* TmPtGe2 (Immm): r2SCAN per-atom electron population of the occupied Ge(4p) states 2.9, centroid of the occupied Ge 4p PDOS (EF = 0) -3.93 eV
* ErBe₃P₃ (R3̄, #148): HSE06 (remark: 4f levels left out) computed Eg 0.90 eV
* PtSnO₄ (I4₁md, #109): HSE06 computed minimum direct energy gap 2.65 eV, computed band-gap energy (incl. SOC) 2.64 eV, computed smallest direct gap including spin–orbit coupling (SOC) 2.73 eV
* Ba₂AgGa₃ (Fmmm, #69): r2SCAN 11 component of the elastic stiffness tensor in Voigt notation 68.5 GPa, 12 component of the elastic stiffness tensor in Voigt notation 25.7 GPa, 13 component of the elastic stiffness tensor in Voigt notation 28.2 GPa, 22 component of the elastic stiffness tensor in Voigt notation 60.2 GPa, 23 component of the elastic stiffness tensor in Voigt notation 23.9 GPa, 33 component of the elastic stiffness tensor in Voigt notation 71.0 GPa
* WRh₂Pd₄ (C2/m, #12): r2SCAN width of the hyperbolic region 0.00 eV, average interband dielectric loss factor ε″ over the 800–2500 nm band 78
* LiBa₂AuBi₂ (P6̄m2, #187): r2SCAN+rVV10 atomic volume 32.5 Å3/atom
* CoNi₇Si₈ (P1̄, #2): r2SCAN formation energy from the elements -0.47 eV per atom
* Rb₄AuOBr (I4mm, #107): r2SCAN+rVV10 atomic volume 35.5 Å3/atom